Computed values

Within r2SCAN, ordered Ge0.75Si0.25 (space group P3m1) (+0.75% biaxial strain in the (0001) plane) is found to have a strain normal to the (0001) plane of -0.194 %.
Within r2SCAN, a sheet of BiVBr6 (+3% uniaxial strain along a shortest lattice vector) is found to have a largest spin moment on one atom of 1.853 μB.
Within MACE-MPA-0 (machine-learned potential), ordered RbTa0.5Nb0.5O3 (space group Fm-3m) (on the lattice of K2TaNbO6) is found to have a lowest optical phonon at the zone centre (negative if imaginary) of -120.8 cm⁻¹.
Fe1 Nb1 Se4 (space group P2/m) was studied in rev-vdW-DF2, where its density of states within about 0.2 eV of the Fermi level equals 0.529 states/eV per atom, its spin polarisation near the Fermi level equals -47.27 % and its largest spin moment on one atom equals 0.843 μB.